Simulation summary

1. film of HfO2 on SiO2-covered Si(001), O atom (bonded to 4 Hf at 2.06 to 2.56 Å; 1.1 Å from the defect's centre; 1.9 Å into the amorphous HfO2 from the SiO2/HfO2 interface nearest the channel's upper face) at an O vacancy (charge +2; 1.6 Å into the amorphous HfO2 from the SiO2/HfO2 interface nearest the channel's upper face) in a stack: HSE (remark: one small model of the interface; includes a wider rearrangement of the stack; atoms move off their sites; the defect has rebonded away from its first site) oxygen partial atomic charge (IAO scheme, ground state) -0.81 e
2. rutile GeO2, Ni substitutional on Ge (NiGe), spin magnetic moments of 0 and 1 μB in charge states 0 and -1, respectively: HISS mass-weighted atomic displacement between the relaxed 0 and -1 charge states 1.28 amu^½ Å, largest atomic displacement between the 0 and -1 charge states 0.13 Å